When V(Ti) in Ba2TiSnO6 (space group Fm-3m, no. 225) is calculated with r2SCAN with HSE06 band edges, the zero-phonon line (ZPL) for electron capture at q = 0 is 2.89 eV, the relaxation energy for electron capture in charge state 0 is 2.42 eV, the ⟨ħω⟩ (e⁻ capture, initial q = 0) is 37 meV, the Huang–Rhys factor (lower bound) for electron capture in the 0 charge state is 64.9 and the classical NMP barrier (e⁻ capture, initial charge state 0) is 0.02 eV.
We ran r2SCAN with HSE06 band edges on V(Ca) in Ca6GaN5 (space group P6_3/mcm, no. 193) (remark: further charges may be stable) and found that its zero-phonon line (ZPL) for electron capture at q = +3 is 1.03 eV, its relaxation energy for electron capture in charge state +3 is 0.55 eV, its ⟨ħω⟩ (e⁻ capture, initial q = +3) is 49 meV, its Huang–Rhys factor (lower bound) for electron capture in the +3 charge state is 11.2, its classical NMP barrier (e⁻ capture, initial charge state +3) is 0.10 eV and its emission peak energy for radiative electron capture in charge state +3 is 0.47 eV.